Mo0.25W0.75Se2 on PtTeSe by HSE06 with r2SCAN's spin-orbit shift => calculated band gap of PtTeSe 1.131 eV, calculated band gap of Mo0.25W0.75Se2 1.741 eV
2D heterostructure WTeSe/ZrSe2 by HSE06 with r2SCAN's spin-orbit shift => calculated band gap of ZrSe2 1.075 eV, calculated band gap of WTeSe 1.493 eV
2D heterostructure In2Se3-down/In2Se3-up by HSE06 with r2SCAN's spin-orbit shift (remark: unreliable, as it has next to no gap) => calculated band gap of In2Se3-up 1.504 eV, calculated band gap of In2Se3-down 1.504 eV
2D heterostructure MgAl2Se4/HgI2 by HSE06 with r2SCAN's spin-orbit shift => calculated band gap of HgI2 2.560 eV, calculated band gap of MgAl2Se4 2.101 eV
2D heterostructure GeSe/HgI2 by HSE06 with r2SCAN's spin-orbit shift => calculated band gap of HgI2 2.560 eV, calculated band gap of GeSe 1.819 eV
MoTeS on WTeSe by HSE06 with r2SCAN's spin-orbit shift => calculated band gap of WTeSe 1.493 eV, calculated band gap of MoTeS 1.490 eV
2D heterostructure In2Se3-tet/MgPSe3 by HSE06 with r2SCAN's spin-orbit shift => calculated band gap of MgPSe3 3.039 eV, calculated band gap of In2Se3-tet 1.504 eV
2D heterostructure ZrSe2/PtTeS by HSE06 with r2SCAN's spin-orbit shift => calculated band gap of PtTeS 1.230 eV, calculated band gap of ZrSe2 1.075 eV
2D heterostructure WSeTe/WSi2N4 by HSE06 with r2SCAN's spin-orbit shift => calculated band gap of WSi2N4 2.730 eV, calculated band gap of WSeTe 1.493 eV
2D heterostructure WSeS/W0.5Mo0.5S2 by HSE06 with r2SCAN's spin-orbit shift => calculated band gap of W0.5Mo0.5S2 2.051 eV, calculated band gap of WSeS 1.904 eV
ZrSe3 on PtTe2 by HSE06 with r2SCAN's spin-orbit shift (remark: unreliable, as it has next to no gap) => calculated band gap of PtTe2 0.646 eV, calculated band gap of ZrSe3 1.222 eV
2D heterostructure PtSeTe/WS2 by HSE06 with r2SCAN's spin-orbit shift => calculated band gap of WS2 2.044 eV, calculated band gap of PtSeTe 1.131 eV
2D heterostructure WSTe/GaSe by HSE06 with r2SCAN's spin-orbit shift => calculated band gap of GaSe 2.983 eV, calculated band gap of WSTe 1.649 eV
PdSe2 on TiNBr by HSE06 with r2SCAN's spin-orbit shift (remark: unreliable, as it has next to no gap) => calculated band gap of TiNBr 1.597 eV, calculated band gap of PdSe2 2.252 eV
InSe on phosphorene by HSE06 with r2SCAN's spin-orbit shift => calculated band gap of phosphorene 1.554 eV, calculated band gap of InSe 2.388 eV
2D heterostructure W0.25Mo0.75Se2/PtSeS by HSE06 with r2SCAN's spin-orbit shift => calculated band gap of PtSeS 2.111 eV, calculated band gap of W0.25Mo0.75Se2 1.776 eV